{"compound": "Zr4Si5Ge3", "space_group": "Cm", "method": "PBEsol", "formation energy from the elements [eV/atom]": -0.73}
{"compound": "ordered Ta0.5Nb0.5Fe2Al", "space_group": "R-3m", "method": "MACE-MPA-0 (machine-learned potential)", "formation energy from the elements [eV/atom]": -0.40}
{"compound": "Y2CH2", "space_group": "P-3m1", "method": "PBE", "remark": "doubtful: it includes the strain energy of another functional's geometry", "formation energy from the elements [eV/atom]": -0.57}
{"compound": "ordered Ge0.4Si0.6(001) surface", "space_group": "C2/m", "system": "16.0 Å film, hydrogen-capped", "method": "LDA", "remark": "doubtful: it includes the strain energy of another functional's geometry", "surface energy γ relative to the bulk crystal and gas-phase H2 [J m-2]": 0.261}
{"compound": "ordered SnS0.5Se0.5", "space_group": "P21/m", "system": "2D sheet, 1 layer", "method": "rev-vdW-DF2", "average distance from each atom to its closest neighbor [Å]": 2.680, "distance between the outermost atomic planes [Å]": 8.457, "cell parameter a [Å]": 4.137, "lattice parameter b [Å]": 4.374}
{"compound": "CoPdGe2(100) surface", "space_group": "Pmn21", "system": "10.2 Å film", "method": "PBE", "remark": "doubtful: it includes the strain energy of another functional's geometry", "surface energy [J m-2]": 1.37}
{"compound": "Na3PN2O6", "space_group": "Imm2", "method": "r2SCAN", "effective mass of electrons [m0]": 2.26}
{"compound": "TaFe2", "space_group": "Fd-3m", "system": "neutral Fe vacancy, 24-atom cell, Fe-rich", "method": "PBEsol", "defect formation energy [eV]": 2.48}
{"compound": "LuNi2B2C(100) surface", "space_group": "I4/mmm", "system": "6.9 Å film", "method": "PBE", "work function φ [eV]": 4.17}
{"compound": "L11 PtCu(10-10) surface", "system": "6.3 Å film", "method": "PBE", "surface energy [J m-2]": 1.76}
{"compound": "TlCl", "space_group": "Fm-3m", "system": "neutral Tl vacancy, 32-atom cell", "method": "PBE", "mean outward NN displacement Δr around the defect [Å]": 0.099, "largest host-atom relaxation distance [Å]": 0.099}
{"compound": "YScN2", "system": "thin film exposing the (100) face, about 8 Å thick ({110} on the underlying cubic axes)", "method": "r²SCAN+rVV10", "electron affinity χ [eV]": 2.70}